Calculated properties

Formula & Space group & Case & Functional & Remark & Result \\
\hline
zinc blende Si0.5Ge0.5 & - & Zn_Si center, an ordered alloy, charge 0, spin 1, about C3v symmetry, nucleus: Zn with 4 Ge at 2.37 to 2.46 Å, part of the defect, 2.46 Å from the atom with the most spin & DD-PBE0 on HSE06 geometries & probably depends on the cell's size; rough, as it's sensitive to the k-mesh & quadrupole coupling constant of ⁶⁷Zn -17.7 MHz \\
gaseous ZrO2 & - & name: zirconium dioxide & CCSD(T)//ωB97X-D3(BJ) & - & adiabatic electron affinity E_ea 1.66 eV \\
GaN & - & B_Ga–Al_Ga pair, charge +1, Cs symmetry, local vibrational mode: the 2nd highest of 10 found about its light atoms & HSE06 at r2SCAN's lattice & further local modes may be missing & harmonic wavenumber 932 cm^-1 \\
wurtzite ZnO & P63mc & Pt on Zn's site, neutral, 2 unpaired electrons, Pt relaxed off the site & PBEsol & sensitive to a small gap between the defect's levels & smallest eigenvalue of the on-site force-constant matrix of Pt 8.5 eV/Å²; Pt self-force constant in the principal direction of intermediate stiffness 8.7 eV/Å²; on-site IFC of Pt (stiffest axis) 18.7 eV/Å² \\
a-InGaZnO4 obtained at a quenching rate of 3 K ps⁻¹ & - & O atom (bonded to 1 In and 3 Zn at 1.91 to 2.17 Å), quenched structure 6, no defects & r2SCAN & such values missed their lab check; a learned potential made the glass & C_Q (e²qQ/h) of ¹⁷O 1.62 MHz; electric-field-gradient (EFG) asymmetry η 0.67 \\
Si(100)-(2×1) slab with one NH2 at the same end of every dimer in a row and one H at the opposite end & - & O atom (bonded to C and Al; accepting an H bond from N) of intact adsorbed AlMe2(OiPr), surface coverage 0.85 nm⁻² & PBEsol ΔSCF on r2SCAN+rVV10 geometries & not checked against measurements & shift in oxygen 1s binding energy from that of oxygen bonded to carbon and aluminum in dimethylaluminium isopropoxide vapour -2.15 eV \\
CH3 adsorbed on the Al-terminated Al3Ti(110) surface pre-covered by 12.1 C nm⁻² & - & simulation cell of 1.4 nm² in the surface plane & rev-vdW-DF2 & this method missed its lab check on clean surfaces; the surface itself rearranges; the layer rearranges into a lower form than its reference; the search may have missed a lower arrangement of the layer; may include a further rebuilding of the surface & adsorption energy E_ads (negative = bound) -2.50 eV; adsorption energy relative to that on the clean surface (positive = destabilized) -0.57 eV \\
non-crystalline In-Ga oxide of metal composition In:Ga = 1:2 & - & Ga atom (bonded to 4 O; 2.95 Å from the defect) at an O vacancy holding two H (charge +2; as one H on metal and a hydroxyl; the missing O was bonded to 3 Ga; nearest metals Ga at 1.8 Å, Ga at 2.3 Å, Ga at 2.7 Å, Ga at 3.0 Å and Ga at 3.0 Å) & HSE06 on r2SCAN geometries & such values missed their lab check; a learned potential made the glass & ⁷¹Ga quadrupole coupling C_Q (eQV_zz/h) 23.2 MHz \\
monoclinic HfO2 & P21/c & Ba on Hf's site next to W on Hf's site, in its lowest form at each charge & HSE06 & the supercell may bias an open shell's anisotropy; its two charges lie on unlike sites or axes; not checked against measurements & (0/-1) charge transition level above the VBM at -1.5% hydrostatic volume change 3.517 eV; (0/-1) charge transition level above the VBM at +1.5% hydrostatic volume change 3.388 eV; CTL (0/-1) referenced to the valence band edge, -2% in-plane biaxial strain on (001) 3.558 eV; CTL (0/-1) referenced to the valence band edge, +2% in-plane biaxial strain on (001) 3.463 eV; (0/-1) charge transition level above the VBM at -1% strain under uniaxial stress along [100] 3.458 eV; (0/-1) charge transition level above the VBM at +1% strain under uniaxial stress along [100] 3.415 eV \\
intermediate in the aqueous oxidation of the Si-Si bond of SiF-Si across the dimer of a nine-atom cage cut from Si(100) and capped with H (a cluster model of silicon) by HO2⁻ & - & 3 further explicit waters, etchant at 1 mol/L, multistep oxidation; at this point: adduct & ωB97M-V/SMD//B3LYP-D4 & - & Wiberg bond index (WBI) for the Si-Si bond to the departing group 0.72; net atomic charge of the silicon centre from intrinsic atomic orbitals 0.77 e; q_IAO(leaving Si) -0.10 e; Wiberg index of the Si–O bond just formed 0.61 \\
non-crystalline In-Zn oxide of metal composition In:Zn = 1:1 & - & Zn atom (bonded to 4 O; to 5 O without the defect; 2.15 Å from the defect) at an O vacancy with one H 2.3 Å away (charge -1; as H on metal; the missing O was bonded to 1 In and 3 Zn; the metals nearest to the vacant site are In at 1.9 Å, Zn at 2.0 Å, Zn at 2.2 Å, Zn at 2.2 Å and In at 3.0 Å) & LAK on r2SCAN geometries & such values missed their lab check; a learned potential made the glass; it may ionize in a larger cell; metals trap two of the electrons, and in HSE06 such forms are almost never as stable as charge +1; the sign means little, as η is near 1 & nuclear quadrupole coupling constant C_Q of ⁶⁷Zn -26.6 MHz \\
Al0.75Sc0.25N (zinc blende, compensating vacancies: 2.08% of cation sites, 2.08% of N sites) & - & zero stress, one Al35Sc12N47 special quasirandom structure (SQS) & HSE06 on r2SCAN+rVV10 geometries & not checked against measurements & E_VBM − E_VBM(wurtzite), aligned at the anions 0.21 eV; lowest unoccupied level relative to that of the wurtzite phase, aligned at the anions -0.47 eV \\
AlN(10-10) surface with one OH on every surface Al atom and one H on every surface N atom & - & etch step *Al + *NH2 + HBr(g) → *Al-Br + NH3(g) (HBr turning NH2 into NH3; once the site has reacted with 1 HBr), periodic slab with a lateral area of 0.93 nm² & rev-vdW-DF2//r2SCAN+rVV10 & not checked against measurements; other bonds change too; the surface is metastable, as it has a lower form & ΔE_rxn (separated reactants → separated products, best site found) 0.20 eV \\
bcc Mo Σ5 (001) twist grain boundary containing Ca & - & area per solute atom of 0.99 nm² & RPBE & only its sign in r2SCAN was checked against measurements & change in Griffith work of interfacial separation per solute atom (Rice-Wang, negative if embrittling), solute kept at the site where cleavage finds it -2.71 eV \\
amorphous In-Ga-Zn oxide (In:Ga:Zn = 4:1:1) & - & O atom (bonded to 1 In, 1 Ga and 1 Zn; to 2 In and 1 Ga without the defect; 1.99 Å from the defect) at an O vacancy (charge +2; the missing O was bonded to 2 In, 1 Ga and 1 Zn; nearest metals Zn at 2.2 Å, Ga at 2.3 Å, In at 2.5 Å, In at 2.5 Å and Ga at 3.2 Å) & r2SCAN & not checked against measurements; a learned potential made the glass; includes a lasting rearrangement of the glass; without the cell's charged background, about 0.2 eV higher per unit of positive charge; with the core hole its sign may differ & initial-state chemical shift of the O 1s binding energy from its mean in the defect-free film 0.01 eV; O 1s binding energy shift in the initial-state approximation, relative to the same atom without the defect -0.06 eV \\
monoclinic ZrO2 & - & La_Zr–C_O pair, energetically preferred configuration in each charge state & HSE06 & it may have changed its form; not checked against measurements & strain-induced shift in formation energy under -2% in-plane biaxial strain on (001), q = +3, E_F = E_VBM 325 meV \\